We ran transition-state theory on HSE06-D3(BJ)//r2SCAN+rVV10 with a CCSD(T) cluster correction on the reaction Cl* + H* → HCl(g) (recombinative desorption) at two bonded surface atoms (Ge-Cl and Ge-H) on hydrogen-passivated germanium (110) surface outside the reaction site (A = 1.36 nm² per surface cell) (remark: r2SCAN+rVV10 missed its lab check on barriers; the products lie above the transition state) and found that its log10 of the rate constant in s⁻¹ at 300 °C is -5.6, its log10 of the rate constant in s⁻¹ at 400 °C is -2.8 and its log10 of the rate constant in s⁻¹ at 500 °C is -0.7.